RPBE//rev-vdW-DF2 run on CHOH adsorbed on Ru(10-15) precovered with 1.2 chd per nm², 1.69 nm² cell, chd: 1,3-cyclohexadiene (remark: the same calculation in rev-vdW-DF2 missed its lab check on clean surfaces; the clean surface's cell may differ in width) finished: shift in adsorption energy vs. the clean surface (positive if weaker) = 0.01 eV